the (110) Ir4Co surface (I4/m, tetragonal) (12.6 Å thick film) was studied in HSE12s, where its net moment equals 0.51 μB per atom.

Within GGA-PBEsol, ErPdBi (F-43m) is found to have a net moment of 0.90 μB per atom.

A 2D sheet of FeCuO (P4/nmm, tetragonal) (1 monolayer) was studied in MVS (remark: not the ground state), where its net moment equals 1.34 μB per atom.

MgCrAlO4 spinel (Imma, orthorhombic) was studied in HSE, where its net moment equals 0.43 μB per atom.

Within r²SCAN, the (110) surface of Ba2EuReO6 (Fm-3m) (6.0 Å film) (remark: not the ground state) is found to have a net moment of 0.80 μB per atom.

Within GGA-PBEsol, the (110) ScCoCuIn surface (F-43m, cubic) (4.4 Å thick film) is found to have a net moment of 0.00 μB per atom.

the (010) Ru3Co2Ni2 surface (Cm, monoclinic) (3.9 Å thick film) was studied in GGA-PBEsol, where its net moment equals 0.44 μB per atom.

A thin film exposing the (100) face of YTi2Ir2 (film thickness ~8 Å, plane indexed on the ordered lattice, Pt replacing the outermost Ir atoms) was studied in HSE, where its net moment equals 0.38 μB per atom.